Simulation summary

titanium silicide (Ti$_{19}$Si$_8$) (space group Cmmm, No. 65)
functional: r²SCAN
D$_{calc}$: 4.43 g cm⁻³
energy relative to the most stable decomposition products: 20 meV atom⁻¹
cohesion energy: 5.29 eV/atom
electronic DOS g(E$_F$): 0.43 per eV per atom

technetium nitride (Tc$_4$N) (space group P2/m, No. 10)
functional: r²SCAN
D$_{calc}$: 10.73 g cm⁻³
energy relative to the most stable decomposition products: 90 meV atom⁻¹
cohesion energy: 6.04 eV/atom
electronic DOS g(E$_F$): 0.54 per eV per atom

Na$_2$AlSi$_3$ON$_5$ (space group Pc, No. 7)
functional: r²SCAN
D$_{calc}$: 3.11 g cm⁻³
energy relative to the most stable decomposition products: -3 meV atom⁻¹
cohesion energy: 5.40 eV/atom

ScHTe (space group P6$_3$/mmc, No. 194)
functional: r²SCAN
D$_{calc}$: 5.70 g cm⁻³
energy relative to the most stable decomposition products: 60 meV atom⁻¹
cohesion energy: 3.89 eV/atom